DFT results

r2SCAN+U predicts that Co3 F5 O1 [No. 8] has an average net Bader charge per Co atom of 1.63 e, an average net Bader charge per O atom of -1.04 e and an average net Bader charge per F atom of -0.77 e.